First-principles data

DFT (r2SCAN) gives Ge1 Rh3 Zn2 (Cmmm) an electrons per atom (filled shells, Rh 4d) of 8.6, a band centre from the Fermi level (filled shells, Rh 4d) of -2.68 eV, an electrons per atom (filled shells, Zn 3d) of 10, a band centre from the Fermi level (filled shells, Zn 3d) of -7.26 eV, an electrons per atom (filled shells, Ge 4s) of 1.3 and a band centre from the Fermi level (filled shells, Ge 4s) of -10.10 eV. DFT (r2SCAN) gives Ni1 Ru3 Ti4 (Pmmm) an electrons per atom (filled shells, Ti 3d) of 2.8, a band centre from the Fermi level (filled shells, Ti 3d) of -2.59 eV, an electrons per atom (filled shells, Ni 3d) of 8.7, a band centre from the Fermi level (filled shells, Ni 3d) of -2.73 eV, an electrons per atom (filled shells, Ru 4d) of 7.4 and a band centre from the Fermi level (filled shells, Ru 4d) of -3.07 eV. DFT (r2SCAN) gives Ba5AuZn4 (P4/mmm) an electrons per atom (filled shells, Ba 5p) of 6.0, a band centre from the Fermi level (filled shells, Ba 5p) of -14.14 eV, an electrons per atom (filled shells, Au 5d) of 9.9, a band centre from the Fermi level (filled shells, Au 5d) of -4.45 eV, an electrons per atom (filled shells, Zn 3d) of 10 and a band centre from the Fermi level (filled shells, Zn 3d) of -7.21 eV. DFT (r2SCAN) gives V1 Zn8 (I4/mmm) an electrons per atom (filled shells, V 3d) of 4.3, a band centre from the Fermi level (filled shells, V 3d) of -1.60 eV, an electrons per atom (filled shells, Zn 3d) of 10 and a band centre from the Fermi level (filled shells, Zn 3d) of -7.91 eV. DFT (r2SCAN) gives c-boron phosphide an electrons per atom (filled shells, B 2p) of 2.7, a band centre from the valence band top (filled shells, B 2p) of -5.23 eV, an electrons per atom (filled shells, P 3p) of 3.1 and a band centre from the valence band top (filled shells, P 3p) of -5.03 eV. DFT (r2SCAN) gives Hf2 Si1 Zn1 (P21/m) an electrons per atom (filled shells, Hf 5d) of 3.3, a band centre from the Fermi level (filled shells, Hf 5d) of -1.94 eV, an electrons per atom (filled shells, Zn 3d) of 9.9, a band centre from the Fermi level (filled shells, Zn 3d) of -7.50 eV, an electrons per atom (filled shells, Si 3p) of 3.3 and a band centre from the Fermi level (filled shells, Si 3p) of -3.19 eV. DFT (r2SCAN) gives Cr1 Ni1 Pt1 (Imm2) an electrons per atom (filled shells, Cr 3d) of 5.0, a band centre from the Fermi level (filled shells, Cr 3d) of -2.18 eV, an electrons per atom (filled shells, Ni 3d) of 8.8, a band centre from the Fermi level (filled shells, Ni 3d) of -1.68 eV, an electrons per atom (filled shells, Pt 5d) of 8.9 and a band centre from the Fermi level (filled shells, Pt 5d) of -4.01 eV. DFT (r2SCAN) gives As3 C3 Mo4 Zr2 (C2/c) an electrons per atom (filled shells, Zr 4d) of 3.0, an electrons per atom (filled shells, Mo 4d) of 5.1, a band centre from the Fermi level (filled shells, Mo 4d) of -3.50 eV, an electrons per atom (filled shells, C 2p) of 3.2, a band centre from the Fermi level (filled shells, C 2p) of -4.74 eV and an electrons per atom (filled shells, As 4s) of 1.5.